Simulation summary

r2SCAN predicts that HfAl3Si (Cm) has a density of 5.75 g/cm³, an energy above competing phases of 126 meV/atom, a cohesive energy of 4.59 eV/atom and a states at Fermi level of 0.31 per eV per atom.

r2SCAN+rVV10 gives K2TiO2Te (Cmcm, orthorhombic) a density of 3.36 g/cm³, an energy above competing phases of 87 meV/atom and a cohesive energy of 4.71 eV/atom.

r2SCAN predicts that YCrSiO5 (C2/c, monoclinic) has a density of 4.63 g/cm³ and a cohesive energy of 6.43 eV/atom.

r2SCAN predicts that ScAlCO (R-3m, rhombohedral) has a density of 3.58 g/cm³, an energy above competing phases of 15 meV/atom and a cohesive energy of 6.43 eV/atom.

r2SCAN gives TmScS3 (R3c, rhombohedral) a density of 4.56 g/cm³ and an energy above competing phases of 36 meV/atom.

r2SCAN predicts that CaZrSe3 (C2/m, monoclinic) has a density of 4.27 g/cm³, an energy above competing phases of 29 meV/atom and a cohesive energy of 4.92 eV/atom.

r2SCAN+rVV10 gives Ag2BiGeO5 (P21/c) a density of 7.28 g/cm³, an energy above competing phases of 75 meV/atom and a cohesive energy of 4.04 eV/atom.

r2SCAN predicts that Ge3WN4 (Pmc2_1, orthorhombic) has a density of 7.49 g/cm³, an energy above competing phases of 16 meV/atom, a cohesive energy of 5.09 eV/atom and a states at Fermi level of 0.05 per eV per atom.

r2SCAN gives ScGaAl2O6 (Pna2_1, orthorhombic) a density of 4.38 g/cm³, an energy above competing phases of 28 meV/atom and a cohesive energy of 6.22 eV/atom.

r2SCAN predicts that Ta3NiH4 (R3c, rhombohedral) has a density of 13.23 g/cm³, an energy above competing phases of 153 meV/atom, a cohesive energy of 4.79 eV/atom and a states at Fermi level of 0.51 per eV per atom.

r2SCAN gives Re9Os9B2 (P-6m2, hexagonal) a density of 20.90 g/cm³, an energy above competing phases of 33 meV/atom, a cohesive energy of 7.68 eV/atom and a states at Fermi level of 0.50 per eV per atom.

r2SCAN gives In2WN2 (Pmm2, orthorhombic) a density of 9.49 g/cm³, a cohesive energy of 4.72 eV/atom and a states at Fermi level of 0.19 per eV per atom.

r2SCAN gives CrSi (P213) a density of 5.39 g/cm³, an energy above competing phases of 70 meV/atom, a cohesive energy of 4.25 eV/atom and a states at Fermi level of 0.39 per eV per atom. In experiments on it, the density is 5.43 g/cm³ (pycnometry).

r2SCAN predicts that NaTi2Ge2NOF18 (P1) has a density of 3.19 g/cm³, an energy above competing phases of -5 meV/atom and a cohesive energy of 4.46 eV/atom.

r2SCAN gives MnBe3 (R-3m, rhombohedral) a density of 3.67 g/cm³, an energy above competing phases of 30 meV/atom, a cohesive energy of 3.81 eV/atom and a states at Fermi level of 0.18 per eV per atom.

r2SCAN gives ScMoN2 (F-43m) a density of 6.66 g/cm³, an energy above competing phases of -24 meV/atom and a cohesive energy of 6.20 eV/atom.

optB88-vdW predicts that Nb2SeS2 (C222_1, orthorhombic) has a density of 5.64 g/cm³.

r2SCAN gives Ni2Mn3O8 (P-1) a density of 5.52 g/cm³, an energy above competing phases of 29 meV/atom and a cohesive energy of 4.99 eV/atom.

r2SCAN+U predicts that MnO (I-4m2, tetragonal) has a density of 4.46 g/cm³ and an energy above competing phases of -56 meV/atom. As measured, MnO (rocksalt, Fm-3m) has a density of 5.45 g/cm³.

r2SCAN gives La2V2Ge3 (Cmcm, orthorhombic) a density of 6.53 g/cm³, an energy above competing phases of 108 meV/atom, a cohesive energy of 4.73 eV/atom and a states at Fermi level of 0.58 per eV per atom.

PBEsol gives GaTaO4 (I4_1/a, tetragonal) a density of 8.77 g/cm³ and an energy above competing phases of 12 meV/atom.

r2SCAN predicts that Ba3Sb2P4 (P21/m) has a density of 4.24 g/cm³, an energy above competing phases of 112 meV/atom, a cohesive energy of 3.61 eV/atom and a states at Fermi level of 0.33 per eV per atom.

r2SCAN gives Lu3O4 (C2/c, monoclinic) a density of 9.42 g/cm³, an energy above competing phases of 52 meV/atom and a cohesive energy of 7.10 eV/atom.

r2SCAN+rVV10 gives BiAlRuTe5 (Pnma, orthorhombic) a density of 6.46 g/cm³, an energy above competing phases of 113 meV/atom and a cohesive energy of 3.48 eV/atom.

r2SCAN+rVV10 gives Hf2TeO6 (C2/c, monoclinic) a density of 8.93 g/cm³, an energy above competing phases of 156 meV/atom and a cohesive energy of 6.47 eV/atom.

r2SCAN+U predicts that Ni3NbO6 (R3, rhombohedral) has a density of 5.94 g/cm³, an energy above competing phases of 71 meV/atom and a states at Fermi level of 0.26 per eV per atom.

r2SCAN gives CaAlSn (P63/mmc) a density of 3.97 g/cm³, a cohesive energy of 3.47 eV/atom and a states at Fermi level of 0.111 per eV per atom.

r2SCAN+U gives NiSi2O5 (P1, triclinic) a density of 2.90 g/cm³ and an energy above competing phases of 43 meV/atom.

r2SCAN+U predicts that YCuCdAs2 (P3m1, trigonal) has a density of 6.33 g/cm³.

r2SCAN gives BaNb2Co2As4 (Imma, orthorhombic) a density of 6.56 g/cm³, an energy above competing phases of 85 meV/atom, a cohesive energy of 4.60 eV/atom and a states at Fermi level of 0.53 per eV per atom.

r2SCAN predicts that LiAg2VO4 (I-4) has a density of 5.34 g/cm³, an energy above competing phases of 10 meV/atom and a cohesive energy of 4.60 eV/atom.

r2SCAN predicts that GdCuZn2Cr8S16 (R3m, rhombohedral) has a density of 4.11 g/cm³, an energy above competing phases of 36 meV/atom and a cohesive energy of 4.17 eV/atom.